{"formula": "amorphous SiO2 with 4.1 OH/nm²", "case": "reaction O-H* + MoCl5 → O-MoCl4* + HCl at a full inhibitor layer of phenylphosphonic acid (bound by PhPO3H2 + OH* → PC6H6O3* + H2O; 3.4 per nm²), less one molecule per cell,, 10 Pa gas pressure, 1.45 nm² cell", "xc": "transition-state theory on optB88-vdW//r2SCAN+rVV10", "remark": "not checked against measurements; from a constrained structure, not a true saddle; one patch of a glass that a learned potential made; the slab has a lower form; with estimated vibrations", "log10 of the rate constant of the reaction from the adsorbed state in s⁻¹ (400 °C)": -4.4}
{"formula": "MoO(OH) on Mo(110)", "xc": "rev-vdW-DF2", "remark": "this method missed its lab check", "formation energy (against Mo(s), H2O(g) and H2(g)) [eV]": -1.83}
{"formula": "P21/c monoclinic phase of ZrO2 with Mg dopants at 3.12% of cation sites and charge-neutralizing O vacancies at 1.56% of sites", "case": "polar-phase (001) in-plane lattice, ε∥ = -2%, this phase in its lowest-energy epitaxial orientation, single quasirandom Zr31MgO63 supercell", "xc": "r2SCAN+rVV10", "effective coordination number of Mg": 5.7, "mean bond length of Mg [Å]": 2.092, "effective coordination number of Zr": 6.6, "mean bond length of Zr [Å]": 2.119, "effective coordination number of O": 3.4, "mean bond length of O [Å]": 2.119}
{"formula": "clean (0001) facet of Ru", "case": "isopropoxodimethylaluminium adsorbed on a full inhibitor layer of acetylacetone (enol) (bound by Hacac → C5H7O2* + ½ H2; 2.5 per nm²), less one molecule per cell,, 10 Pa gas pressure, 1.57 nm² cell", "xc": "transition-state theory on rev-vdW-DF2//r2SCAN+rVV10", "remark": "not checked against measurements; with estimated vibrations", "log10 of the equilibrium fractional coverage by the intact molecule, ignoring reactions (250 °C)": -1.9}
{"formula": "the gas-phase dissociative electron attachment e⁻ + GeMe(OMe)3 → Ge(OMe)3 + CH3⁻", "xc": "ωB97M-V//ωB97X-D3(BJ)", "remark": "not checked against measurements", "thermochemical threshold energy at 0 K [eV]": 3.40}
{"formula": "perovskite CaTiO3", "case": "(110) film clamped to the lattice of SrRuO3, space group Pna21, pseudocubic axes a ≤ b, single domain at 0 K and fixed strain", "xc": "r2SCAN+rVV10 with PBEsol's Born charges and ε∞", "remark": "this method missed its lab check; the cell is polar, so this may be a frozen ferroelectric's response; r2SCAN+rVV10 overestimates undoped CaTiO3's permittivity", "lowest principal static permittivity": 56.4, "middle principal static permittivity": 176, "highest principal static permittivity": 226}
{"formula": "alpha-Al2O3", "sg": "R-3c", "case": "C_Al, charge +2, spin 1/2, about C1 symmetry, nucleus: Al with 6 O at 1.85 to 1.97 Å, 3.36 Å from the atom with the most spin", "xc": "PBEsol on HSE06 geometries", "quadrupole coupling eQVzz/h of ²⁷Al [MHz]": 1.83, "net spin on the atom (in its Voronoi cell) [electrons]": 0.000}
{"formula": "gas-phase dissociative ionization e⁻ + SeMe(iPr) → Se(iPr)⁺ + CH3 + 2 e⁻", "xc": "ωB97M-V//ωB97X-D3(BJ)", "remark": "not checked against measurements", "thermochemical threshold energy at 0 K [eV]": 11.16}
{"formula": "reaction TiCpCl2* → TiCpCl* + Cl* on Si-terminated C54-TiSi2(111)", "xc": "optB88-vdW//rev-vdW-DF2", "remark": "this method puts whole depositions too far uphill", "reaction energy (each species adsorbed separately) [eV]": 0.04}
{"formula": "amorphous InGaZnO4", "case": "Ga atom (bonded to 5 O; to 6 O without the defect; 2.08 Å from the defect) at an O vacancy (charge +2; the missing O was bonded to 1 In, 1 Ga and 1 Zn; nearest metals Ga at 2.1 Å, Zn at 2.1 Å, In at 2.5 Å, Ga at 3.0 Å and Zn at 3.4 Å)", "xc": "HSE06 on r2SCAN geometries", "remark": "such values missed their lab check; a learned potential made the glass", "quadrupole coupling C_Q of ⁷¹Ga [MHz]": 12.8}
{"formula": "MIM capacitor with TiN(001) electrodes, amorphous HfO2 and amorphous SiO2 dielectrics and 1.7 added O per nm²", "case": "model's 5 O atoms bonded to two Hf in the amorphous HfO2 in a stack", "xc": "PBEsol on r2SCAN geometries", "remark": "atoms' shifts narrowly missed their lab check; one small model of the interface; the shift's zero is unsure by a few tenths of an eV", "mean initial-state O 1s binding-energy shift (relative to the mean line 3 to 5.5 Å from the metal in the amorphous HfO2) [eV]": -0.24, "lowest initial-state O 1s binding-energy shift (relative to the mean line 3 to 5.5 Å from the metal in the amorphous HfO2) [eV]": -0.46, "highest initial-state O 1s binding-energy shift (relative to the mean line 3 to 5.5 Å from the metal in the amorphous HfO2) [eV]": 0.38}
{"formula": "gas-phase dissociation Co(EtCp)H → Co(EtCp) + H", "xc": "B2GP-PLYP-D3(BJ)//ωB97X-D3(BJ)", "remark": "not checked against measurements", "bond dissociation energy at 0 K [eV]": 2.66}
{"formula": "Mn substituting for Al at the Σ3 (112)[1-10] symmetric tilt grain boundary in CsCl-type RhAl", "case": "one solute atom per 0.87 nm²", "xc": "RPBE", "remark": "not checked against measurements", "segregation energy from a substitutional site in bulk RhAl (negative if bound) (most stable site) [eV]": -0.04}
{"formula": "gaseous TiCp(OMe)2⁺", "case": "singlet, cation of: (cyclopentadienyl)dimethoxotitanium", "xc": "ωB97X-D3(BJ)", "Hirshfeld charge on the Ti atom [e]": 0.72, "Hirshfeld charge on the cyclopentadienyl ligand [e]": 0.32, "Hirshfeld charge on each methoxo ligand [e]": -0.02}
{"formula": "Pt-Al compound PtAl2", "sg": "Fm-3m", "case": "F_i, p(F2) = 1 bar, compound formation neglected", "xc": "r2SCAN+rVV10 on rescaled r2SCAN geometries", "remark": "not checked against measurements; a lower, broken-up form of the interstitial isn't counted; beyond the dilute limit, so only a formal value", "log10 of the solubility in F atoms per host atom (100 °C)": 21.3, "log10 of the solubility in F atoms per host atom (400 °C)": 10.3, "log10 of the solubility in F atoms per host atom (800 °C)": 5.4}
{"formula": "gas-phase ion-pair formation e⁻ + SiH2(OEt) → SiH2⁻ + OEt⁺ (rearranged) + e⁻", "xc": "CCSD(T)//ωB97X-D3(BJ)", "remark": "not checked against measurements", "thermochemical threshold energy at 0 K [eV]": 8.97}